Calculated properties

Task: estimate the r2SCAN result for KLaO2 in #227.
Answer: E_f -2.9 eV atom⁻¹

Task: estimate the r2SCAN result for Ag2GeS4Zn in #121.
Answer: average energy of the polar LO modes 34 meV, ε∞ (polaron model input) 6.58 and zero-frequency permittivity ε(0) used in polaron modelling 9.4

Task: estimate the HSE06 result for Li4MoO5 in #79.
Answer: theoretical minimum direct energy gap 4.36 eV

Q: What does r2SCAN, averaged at 300 K give for tetragonal yttrium oxychloride?
A: The ⟨mh*⟩ is 1.61 m0.